Calculated properties

We ran PET-OMat-S (machine-learned potential) on Nb3Mo2CrC6 (C2/m) and found that its elastic Debye temperature is 673.1 K.